Simulation summary

Ba₂SiP₄ in I-42d, tetragonal | HSE | HSE06 conduction-band complexity factor: 2.6 | me* (HSE06, lightest direction): 0.39 mₑ | HSE06 electron effective mass along the heaviest direction: 1.57 mₑ | min[E_CB2(k) − E_CB1(k)] for k near the CBM (HSE06): 0.40 eV | assured electron complexity factor (HSE06): 2.6 | assured electron DOS mass mde calculated with the HSE06 hybrid functional: 1.47 mₑ
RhVGe in F-43m, cubic | HSE | HSE06 conduction-band complexity factor: 3.4 | me* (HSE06, lightest direction): 0.49 mₑ | HSE06 electron effective mass along the heaviest direction: 0.49 mₑ | min[E_CB2(k) − E_CB1(k)] for k near the CBM (HSE06): 0.38 eV | assured electron complexity factor (HSE06): 3.4 | assured electron DOS mass mde calculated with the HSE06 hybrid functional: 1.10 mₑ
GaAl2Si4As3 in R3m | HSE | HSE06 conduction-band complexity factor: 14.1 | me* (HSE06, lightest direction): 0.25 mₑ | HSE06 electron effective mass along the heaviest direction: 2.46 mₑ | min[E_CB2(k) − E_CB1(k)] for k near the CBM (HSE06): 0.31 eV | assured electron complexity factor (HSE06): 14.1 | assured electron DOS mass mde calculated with the HSE06 hybrid functional: 2.13 mₑ
MoSeS in P-3m1, trigonal | HSE | HSE06 conduction-band complexity factor: 6.3 | me* (HSE06, lightest direction): 0.63 mₑ | HSE06 electron effective mass along the heaviest direction: 0.71 mₑ | min[E_CB2(k) − E_CB1(k)] for k near the CBM (HSE06): 0.03 eV | assured electron complexity factor (HSE06): 5.8 | assured electron DOS mass mde calculated with the HSE06 hybrid functional: 2.09 mₑ
Hg₃TeI₄ in Cc, monoclinic | HSE | HSE06 conduction-band complexity factor: 0.9 | me* (HSE06, lightest direction): 0.24 mₑ | HSE06 electron effective mass along the heaviest direction: 0.42 mₑ | min[E_CB2(k) − E_CB1(k)] for k near the CBM (HSE06): 0.21 eV | assured electron complexity factor (HSE06): 0.9 | assured electron DOS mass mde calculated with the HSE06 hybrid functional: 0.29 mₑ
PtSiS in P213 | HSE | HSE06 conduction-band complexity factor: 9.4 | me* (HSE06, lightest direction): 1.40 mₑ | HSE06 electron effective mass along the heaviest direction: 1.40 mₑ | min[E_CB2(k) − E_CB1(k)] for k near the CBM (HSE06): 0.12 eV | assured electron complexity factor (HSE06): 9.4 | assured electron DOS mass mde calculated with the HSE06 hybrid functional: 6.22 mₑ
cubic perovskite SrGeO₃ | HSE | HSE06 conduction-band complexity factor: 1 | me* (HSE06, lightest direction): 0.21 mₑ | HSE06 electron effective mass along the heaviest direction: 0.21 mₑ | assured electron complexity factor (HSE06): 1 | assured electron DOS mass mde calculated with the HSE06 hybrid functional: 0.20 mₑ
ScAlCO in R-3m | HSE | HSE06 conduction-band complexity factor: 6.1 | me* (HSE06, lightest direction): 0.35 mₑ | HSE06 electron effective mass along the heaviest direction: 2.33 mₑ | min[E_CB2(k) − E_CB1(k)] for k near the CBM (HSE06): 0.70 eV | assured electron complexity factor (HSE06): 6.1 | assured electron DOS mass mde calculated with the HSE06 hybrid functional: 1.61 mₑ
SiP in P6₃/mmc, hexagonal | HSE | HSE06 conduction-band complexity factor: 16.4 | me* (HSE06, lightest direction): 0.25 mₑ | HSE06 electron effective mass along the heaviest direction: 1.99 mₑ | min[E_CB2(k) − E_CB1(k)] for k near the CBM (HSE06): 0.00 eV | assured electron complexity factor (HSE06): 16.4 | assured electron DOS mass mde calculated with the HSE06 hybrid functional: 2.26 mₑ
arsenolite (As4O6) in Fd-3m | HSE | HSE06 conduction-band complexity factor: 3.9 | me* (HSE06, lightest direction): 1.76 mₑ | HSE06 electron effective mass along the heaviest direction: 1.76 mₑ | min[E_CB2(k) − E_CB1(k)] for k near the CBM (HSE06): 0.00 eV | assured electron complexity factor (HSE06): 3.9 | assured electron DOS mass mde calculated with the HSE06 hybrid functional: 4.34 mₑ
Ge4Te3Se in P2/c | HSE | HSE06 conduction-band complexity factor: 8.9 | me* (HSE06, lightest direction): 0.05 mₑ | HSE06 electron effective mass along the heaviest direction: 1.11 mₑ | min[E_CB2(k) − E_CB1(k)] for k near the CBM (HSE06): 0.01 eV | assured electron complexity factor (HSE06): 6.8 | assured electron DOS mass mde calculated with the HSE06 hybrid functional: 0.40 mₑ
wurtsalt ZrZnN₂ | HSE | HSE06 conduction-band complexity factor: 21.2 | me* (HSE06, lightest direction): 0.83 mₑ | HSE06 electron effective mass along the heaviest direction: 6.00 mₑ | min[E_CB2(k) − E_CB1(k)] for k near the CBM (HSE06): 1.65 eV | assured electron complexity factor (HSE06): 10.5 | assured electron DOS mass mde calculated with the HSE06 hybrid functional: 4.83 mₑ